DFT results

Task: estimate the DFT-HSE06 result for C on Si's site next to Ge on Si's site in alpha-quartz SiO2 (P3221) (net spin 1 μB at charge -1 and 0 μB at charge -2) (remark: one charge is never the lowest (negative U); the same atoms are lower as another defect; such barriers missed their lab check, and real ones can be far lower).
Answer: classical barrier to electron trapping by the defect in charge state -1, from configuration-coordinate curves 0.02 eV and non-radiative electron-capture barrier by Marcus theory, starting from charge state -1 0.02 eV

Task: estimate the DFT-HSE06 result for Fe incorporated on the Ge sublattice in rutile GeO2 (net spin 2 μB at charge 0 and 3 μB at charge -1, in a metastable form at charge -1) (remark: a lower electronic state was found; such barriers missed their lab check, and real ones can be far lower).
Answer: classical barrier to electron trapping by the defect in charge state 0, from configuration-coordinate curves 0.14 eV, non-radiative electron-capture barrier by Marcus theory, starting from charge state 0 0.18 eV, classical hole capture barrier at charge -1 from the configuration coordinate diagram 0.15 eV and Marcus barrier for hole capture in charge state -1 0.11 eV

Task: estimate the HISS result for Cu incorporated on the Mg sublattice in MgO (net spin 1 μB at charge 0 and 0 μB at charge -1) (remark: from an extrapolated curve; such barriers missed their lab check, and real ones can be far lower).
Answer: classical hole capture barrier at charge -1 from the configuration coordinate diagram 1.55 eV

Task: estimate the HISS result for N incorporated on the O sublattice paired with Sn incorporated on the In sublattice in InGaZnO4 (P2/m, monoclinic) (with its cations ordered, on the In site with 6 O neighbours at a mean 2.19 Å and the O site with 1 Ga + 3 In neighbours at a mean 2.15 Å, net spin 1 μB at charge +1 and 0 μB at charge 0) (remark: the pair isn't bound at some charges; such barriers missed their lab check, and real ones can be far lower).
Answer: classical barrier to electron trapping by the defect in charge state +1, from configuration-coordinate curves 0.27 eV, non-radiative electron-capture barrier by Marcus theory, starting from charge state +1 0.31 eV, classical hole capture barrier at charge 0 from the configuration coordinate diagram 0.04 eV and Marcus barrier for hole capture in charge state 0 0.02 eV

Q: What does DFT-HSE06 give for Bi incorporated on the Ti sublattice in anatase TiO2 (I41/amd, tetragonal) (net spin 1 μB at charge 0 and 0 μB at charge -1) (remark: one charge is never the lowest (negative U); the host also self-traps holes; such barriers missed their lab check, and real ones can be far lower)?
A: The classical hole capture barrier at charge -1 from the configuration coordinate diagram is 0.70 eV and the Marcus barrier for hole capture in charge state -1 is 0.55 eV.

Q: What does DD-r2SCAN give for Sr incorporated on the Zr sublattice in m-ZrO2 (net spin 0 μB at charge 0 and 1 μB at charge -1, in a metastable form at charge 0) (remark: a lower electronic state was found; one charge is never the lowest (negative U); from an extrapolated curve; such barriers missed their lab check, and real ones can be far lower)?
A: The classical barrier to electron trapping by the defect in charge state 0, from configuration-coordinate curves is 0.00 eV and the non-radiative electron-capture barrier by Marcus theory, starting from charge state 0 is 0.12 eV.

Task: estimate the DD-r2SCAN result for an Al-site vacancy in theta-Al2O3 (on the Al site with 4 O neighbours at a mean 1.77 Å, net spin 3 μB at charge 0 and 2 μB at charge -1) (remark: the spin is unsure; from an extrapolated curve; such barriers missed their lab check, and real ones can be far lower).
Answer: classical hole capture barrier at charge -1 from the configuration coordinate diagram 0.14 eV

Q: What does DFT-HSE06 give for N incorporated on the O sublattice in A-type La2O3 (net spin 0 μB at charge +1 and 1 μB at charge 0, in a metastable form at charge +1) (remark: one charge is never the lowest (negative U); a lower electronic state was found; the host also self-traps holes; such barriers missed their lab check, and real ones can be far lower)?
A: The classical hole capture barrier at charge 0 from the configuration coordinate diagram is 0.13 eV and the Marcus barrier for hole capture in charge state 0 is 0.13 eV.

Task: estimate the DFT-HSE06 result for S incorporated on the C sublattice paired with a native C interstitial in 4H-SiC (on the hexagonal site of C, net spin 1 μB at charge +1 and 0 μB at charge 0, in a metastable form at charge +1) (remark: it has rearranged away from the named sites; such barriers missed their lab check, and real ones can be far lower).
Answer: classical barrier to electron trapping by the defect in charge state +1, from configuration-coordinate curves 2.42 eV, classical hole capture barrier at charge 0 from the configuration coordinate diagram 0.04 eV and Marcus barrier for hole capture in charge state 0 0.03 eV

Task: estimate the DFT-r2SCAN result for Pt on Al's site in wurtzite AlN (P63mc) (net spin 2 μB at charge +1 and 3 μB at charge 0) (remark: from an extrapolated curve; such barriers missed their lab check, and real ones can be far lower).
Answer: classical barrier to electron trapping by the defect in charge state +1, from configuration-coordinate curves 2.46 eV

Q: What does HISS give for N on O's site in cubic Y2O3 (Ia-3) (net spin 0 μB at charge +1 and 1 μB at charge 0) (remark: one charge is never the lowest (negative U); the spin is unsure; a lower electronic state was found; the carrier changes its orbital on the way; one vibration describes it poorly; from an extrapolated curve; such barriers missed their lab check, and real ones can be far lower)?
A: The classical barrier to electron trapping by the defect in charge state +1, from configuration-coordinate curves is 0.02 eV.

Q: What does DFT-r2SCAN give for Si incorporated on the Hf sublattice paired with an O-site vacancy in monoclinic HfO2 (on the O site with 3 Hf neighbours at a mean 2.08 Å, net spin 0 μB at charge +2 and 1 μB at charge +1) (remark: one charge is never the lowest (negative U); such barriers missed their lab check, and real ones can be far lower)?
A: The classical barrier to electron trapping by the defect in charge state +2, from configuration-coordinate curves is 0.00 eV and the non-radiative electron-capture barrier by Marcus theory, starting from charge state +2 is 0.00 eV.

Task: estimate the HISS result for C incorporated on the O sublattice in ZnO (net spin 0 μB at charge +4 and 1 μB at charge +3) (remark: the same atoms are lower as another defect; one charge is never the lowest (negative U); an unsure charge correction; such barriers missed their lab check, and real ones can be far lower).
Answer: classical hole capture barrier at charge +3 from the configuration coordinate diagram 0.08 eV

Q: What does DD-r2SCAN give for Li incorporated on the Ga sublattice paired with an O-site vacancy in monoclinic Ga2O3 (on the Ga site with 6 O neighbours at a mean 2.00 Å and the O site with 3 Ga neighbours at a mean 1.87 Å, net spin 1 μB at charge -1 and 0 μB at charge -2, in a metastable form at charge -1) (remark: one charge is never the lowest (negative U); the host also self-traps holes; such barriers missed their lab check, and real ones can be far lower)?
A: The classical hole capture barrier at charge -2 from the configuration coordinate diagram is 1.18 eV and the Marcus barrier for hole capture in charge state -2 is 0.62 eV.

Q: What does DFT-r2SCAN give for Br incorporated on the O sublattice in bixbyite In2O3 (net spin 1 μB at charge +2 and 0 μB at charge +1) (remark: one charge would lose its carrier to a band; the host also self-traps holes; from an extrapolated curve; such barriers missed their lab check, and real ones can be far lower)?
A: The classical hole capture barrier at charge +1 from the configuration coordinate diagram is 0.33 eV and the Marcus barrier for hole capture in charge state +1 is 0.34 eV.

Q: What does DD-r2SCAN give for Ga on Hf's site next to a vacancy of O in HfZrO4 (Pc) (on the O site with 2 Hf + 1 Zr neighbours at a mean 2.11 Å, net spin 0 μB at charge -1 and 1 μB at charge -2) (remark: such barriers missed their lab check, and real ones can be far lower)?
A: The classical barrier to electron trapping by the defect in charge state -1, from configuration-coordinate curves is 0.00 eV and the non-radiative electron-capture barrier by Marcus theory, starting from charge state -1 is 0.00 eV.